r2SCAN predicts that a Zn atom (bonded to 4 O; 4.00 Å from the defect) at interstitial H (charge -1; as a hydroxyl; nearest metals Zn at 2.2 Å, Zn at 2.5 Å, Zn at 2.6 Å, In at 2.8 Å and In at 2.9 Å) in amorphous In-Zn-O with In:Zn = 1:2 (remark: such values missed their lab check; a learned potential made the glass; it may ionize in a larger cell; metals trap two of the electrons, and in HSE06 such forms are almost never as stable as charge +1; the sign means little, as η is near 1) has a ⁶⁷Zn NQCC (C_Q) of 19.5 MHz and an electric-field-gradient (EFG) asymmetry η of 0.91. r2SCAN on HSE06 geometries gives substitutional Se on the O site in monoclinic zirconia (space group #14) (charge +3, spin 1/2, on the O site with 3 Zr at a mean 2.09 Å, about C1 symmetry, nucleus: O with 4 Zr at 2.11 to 2.33 Å, 3.07 Å from the atom with the most spin) (remark: this charge is never the stable one) a nuclear quadrupole coupling constant of ¹⁷O of -0.93 MHz and a net unpaired spin inside the atomic Voronoi polyhedron of 0.018 electrons. rev-vdW-DF2 predicts that the reaction Ni(CH2CHCH2)(Cp)* → Ni(CH2CHCH2)* + (Cp)* on Al-terminated NiAl(100) has a Ni-C bond length in the transition state (breaking bond) of 2.69 angstrom, a ν_imag of the transition state (magnitude, slab frozen) of 133 1/cm, a transition-state net Bader charge of the adsorbate of -3.21 e and an E_ZPE(TS) − E_ZPE(IS) of 0.05 eV. r2SCAN gives interstitial Si in diamond cubic Si (space group Fd-3m) (net spin 1 μB at charge +1 and 0 μB at charge 0, in a metastable form at charge +1) (remark: one charge is never the lowest (negative U); such values missed their lab check) a Franck–Condon shift dFC in charge state +1, from the geometry of charge state 0 of 0.64 eV and a Franck–Condon shift dFC in charge state 0, from the geometry of charge state +1 of 0.13 eV. HSE06 ΔSCF on r2SCAN+rVV10 geometries predicts that a Cl atom (bonded to As and In of the surface) of reacted ClF3 (split into Cl (on As and In), F (on Ga), F (on In) and F (on Ga and In)) on bare In0.5Ga0.5As (110) substrate (coverage 0.69 per nm²) (remark: not checked against measurements; the alloy is an ordered stand-in; other products may be lower) has a Cl 2p3/2 CLS relative to Cl coordinated to 3 F in an isolated ClF3 molecule of -9.35 eV. PBE0-D3(BJ)//ωB97X-D3(BJ) predicts that the gas-phase dissociation ScH(NMe2)2 → Sc(NMe2)2 + H (remark: not checked against measurements) has a bond dissociation energy at 0 K of 3.04 eV. HSE06 on r2SCAN geometries predicts that an O atom (bonded to 1 In and 2 Ga; 3.12 Å from the defect) at interstitial H (charge +1; as a hydroxyl; nearest metals Ga at 2.4 Å, Ga at 2.7 Å, Ga at 2.7 Å, Ga at 3.4 Å and In at 3.5 Å) in amorphous InGaZnO_x (In/Ga/Zn molar ratio 2/3/1) (remark: such values missed their lab check; a learned potential made the glass; the sign means little, as η is near 1) has a nuclear quadrupole coupling constant C_Q of ¹⁷O of 3.70 MHz. harmonic transition-state theory on r2SCAN+rVV10//rev-vdW-DF2 predicts that the reaction CHCHCCHCCH* + O* → CHCHCCHCC* + OH* on Ir(100) (remark: the same calculation in rev-vdW-DF2 missed its lab check on barriers) has a log10 of the forward rate coefficient in s⁻¹ per surface site at 200 °C, for unit coverages of the reactants of 2.3, a log10 of the forward rate coefficient in s⁻¹ per surface site at 300 °C, for unit coverages of the reactants of 4.2, a log10 of the forward rate coefficient in s⁻¹ per surface site at 400 °C, for unit coverages of the reactants of 5.5 and a log10 of the reverse reaction rate per site in s⁻¹ at unit coverages and 300 °C of 4.4. LAK on r2SCAN geometries predicts that lead-doped 4H-SiC (P6_3mc) containing 1.3×10²¹ cm⁻³ of substitutional Pb_Si (2.78% of that sublattice) (periodic array of neutral dopants, site beside 4 C (hexagonal), at the undoped r2SCAN lattice, site symmetry 3m, no spin-orbit coupling) (remark: not checked against measurements; another form is close in energy, and other methods may prefer it) has a dopant-induced VB edge shift (host-core reference) of 0.114 eV, an unfolded weight at the valence band edge Ev of 74 %, a fraction of the valence band edge state on lead of 7.3 %, a ΔEC on doping (host-core aligned) of 0.040 eV, a remaining spectral weight at the bottom of the conduction band of 97 % and a Pb character at the bottom of the conduction band of 1.7 %. HSE06 on r2SCAN geometries predicts that an O atom (bonded to 4 In; 3.61 Å from the defect) at an O vacancy (charge 0; the missing O was bonded to 3 In; nearest metals In at 1.7 Å, In at 1.9 Å, In at 2.0 Å, In at 3.6 Å and Zn at 3.7 Å) in amorphous InGaZnO_x (In/Ga/Zn molar ratio 3/1/1) (remark: such values missed their lab check; a learned potential made the glass; the sign means little, as η is near 1) has a nuclear quadrupole coupling constant C_Q of ¹⁷O of 1.62 MHz. HSE06 on r2SCAN geometries gives c-Ge (Fd-3m) containing 1.4×10²¹ Cd atoms per cm³ on lattice sites (3.12 at.%) (periodic array of neutral dopants, at the undoped r2SCAN lattice, no spin-orbit coupling, conduction band edge taken at L) (remark: not checked against measurements) a ratio of free-hole concentration to dopant concentration of 2. LAK on r2SCAN geometries predicts that a Ga atom (bonded to 5 O; 3.46 Å from the defect) at interstitial H (charge -1; as H on metal; nearest metals Zn at 1.6 Å, Ga at 1.9 Å, Ga at 2.9 Å, Ga at 2.9 Å and Ga at 3.0 Å) in amorphous Ga-Zn-O with Ga:Zn = 2:1 (remark: such values missed their lab check; a learned potential made the glass; usually not the lowest form at this charge; the sign means little, as η is near 1) has a quadrupole interaction constant C_Q of the ⁷¹Ga nucleus of -9.9 MHz. r2SCAN+rVV10 gives the etch step (*O)3Si(OH) + HF(g) + NH3(g) → (*O)2SiF(OH) + *OH + NH3(g) (HF breaking the Si-O back bond, with NH3 as the proton's relay) on SiO2 (amorphous) with 2.1 × 10¹⁴ OSiMe3/cm² and 2.1 × 10¹⁴ OH/cm² (at the Si that starts bonded to O at 1.60, O at 1.61, O at 1.62 and O at 1.65 Å, whose 1.61 Å bond breaks, 1.45 nm² cell) (remark: this method missed its lab check on barriers; a better way to the gas may need less; a lower path may exist; a proton is already shared or passed in the adsorbed state; one patch of a glass that a learned potential made; one site of one small amorphous model) an overall reaction barrier, taken as the greatest climb from any state to a later one on the energy profile including desorption of 2.26 eV. r2SCAN predicts that an O atom (bonded to 1 In, 1 Ga and 1 Zn; 3.31 Å from the defect) at an O vacancy holding one H (charge -1; as H on metal; the missing O was bonded to 1 In, 1 Ga and 1 Zn; nearest metals Zn at 1.7 Å, In at 1.9 Å, Ga at 2.3 Å, Ga at 2.6 Å and Ga at 3.1 Å) in InGaZnO4 with an amorphous structure (remark: such values missed their lab check; a learned potential made the glass; it may ionize in a larger cell; metals trap two of the electrons, and in HSE06 such forms are almost never as stable as charge +1) has a nuclear quadrupole coupling constant C_Q of ¹⁷O of 4.61 MHz and an electric-field-gradient (EFG) asymmetry η of 0.86. LAK on r2SCAN geometries predicts that an O atom (bonded to 3 In and 1 Zn at 2.07 to 2.21 Å) in amorphous In-Zn-O with In:Zn = 2:1 (defect-free, quenched sample 6) (remark: such values missed their lab check; a learned potential made the glass) has a nuclear quadrupole coupling constant C_Q of ¹⁷O of -2.57 MHz. r2SCAN+rVV10 predicts that the ligand transfer F* + SiCl4 → Cl* + SiFCl3, which hands Cl to a top Sc atom (originally bonded to 6 F) on hexacoordinate site on the (100) face of ScF3 (1.62 nm² cell) has a length of the Cl–Sc bond formed in the reaction, in the product geometry of 2.51 angstrom. HISS gives interstitial O in amorphous Ga2O3 (at a site where it rests at charge 0 as a peroxide ion, with O bonded to Ga at 1.93 Å, Ga at 1.95 Å, and O bonded to Ga at 1.93 Å, Fermi level at the conduction band minimum, against ½O2) (remark: a learned potential made the glass; not checked against measurements, and a related check on crystals missed; a single hole may be bound too weakly; one site in one model; includes a lasting rearrangement of the glass) a defect formation energy E^f[X^q] for q = -1 of -0.71 eV. r2SCAN predicts that an O atom (neighbours Ga at 1.88 Å (which has 5 O), In at 2.03 Å (4 O), In at 2.28 Å (6 O), In at 2.31 Å (6 O); 3.87 Å from the defect) at an O vacancy (charge +2; the missing O was bonded to 2 In and 1 Ga; nearest metals Ga at 2.0 Å, In at 2.0 Å, In at 2.5 Å, In at 3.4 Å and In at 3.4 Å) in amorphous In-Ga-O with In:Ga = 2:1 (remark: such values missed their lab check; a learned potential made the glass) has a nuclear quadrupole coupling constant C_Q of ¹⁷O of -3.09 MHz and an electric-field-gradient (EFG) asymmetry η of 0.44. r2SCAN+rVV10//rev-vdW-DF2 predicts that the reaction Al(CH3)3* → Al(CH3)2* + CH3* on Al-terminated θ-CuAl2(001) precovered with 3.8 (Cp) per nm² (1.83 nm² cell) (remark: the same calculation in rev-vdW-DF2 missed its lab check on clean surfaces' barriers; the barrier may be far too high, as the path may not begin at the reactant's lowest pose; the surface itself rearranges; the layer rearranges into a higher form than its reference, and a lower one may exist; the search may have missed a lower arrangement of the layer; it binds differently on the clean surface; the clean surface's cell may differ in width) has a ΔΔE_TS (covered − clean, each vs. gas phase) of 1.65 eV. r2SCAN on HSE06 geometries predicts that a pair made of Si at a substitutional site and the C self-interstitial in cubic diamond (carbon) (charge +1, spin 1/2, about Cs symmetry, nucleus: C with 3 C at 1.30 to 1.44 Å, part of the defect and with the most spin) has a net unpaired spin inside the atomic Voronoi polyhedron of 0.597 electrons. binary-encounter-Bethe (BEB) theory on G0W0 levels//ωB97X-D3(BJ) predicts that gaseous C6H6 (name: benzene) (remark: this method missed its lab check) has a total electron-impact ionization cross section at the peak of 14.2 Å². r2SCAN on r2SCAN+rVV10 geometries predicts that an O atom (bonded to 2 O) of intact adsorbed O3 on aminated (001)-oriented monoclinic HfO2 with surface densities of 3.8 nm⁻² for bridging NH2 and 3.8 nm⁻² for bridging OH (coverage 0.95 per nm²) (remark: the surface is metastable, as it has a lower form; at best metastable, as a reacted form is lower; a bond of the surface opens; less sure, as electrons probably drifted into a level that the hole pulls down) has a q_Bader(O) with the core hole (hole charge included) of 0.04 e and a screening electrons gained by the adsorbate with the core hole (Bader count, which overstates charge transfer) of 0.41. r2SCAN+rVV10 gives cation-deficient wurtzite ZnO with 2.08% of cation sites vacant to compensate Ge on 2.08% of cation sites (stress-free, one quasi-random Zn46GeO48 cell) an effective coordination number of Zn of 4.0, an average first-shell bond length of Zn of 1.964 angstrom, an effective coordination number of Ge of 4.0, an average first-shell bond length of Ge of 1.774 angstrom, an effective coordination number of O of 3.9 and an average first-shell bond length of O of 1.957 angstrom. rev-vdW-DF2 gives dissociation of adsorbed SiH3CH3 into adsorbed SiH2CH3 and adsorbed H on Ni-terminated δ-Ni2Si(100), axes ordered b < a < c, at a CH2CHCH2 precoverage of 2.9 nm⁻² (1.05 nm² cell) (remark: the layer rearranges into a higher form than its reference, and a lower one may exist) a Si-H bond length in the transition state (breaking bond) of 2.10 angstrom, a ν_imag of the transition state (magnitude, slab frozen) of 109 1/cm, a transition-state net Bader charge of the adsorbate of -0.06 e and an E_ZPE(TS) − E_ZPE(IS) of -0.04 eV.